Computed values

When YCoGa5 (P4/mmm) (at 3 GPa) is calculated with DFT (PBE), the volume per atom is 17 Å³/atom.